[rev-vdW-DF2] atomic N adsorbed on Mo(110) precovered with 23.2 B per nm², 1.12 nm² cell: d(N_ads–B_surf), shortest = 1.33 angstrom, d(N_ads–Mo_surf), shortest = 2.17 angstrom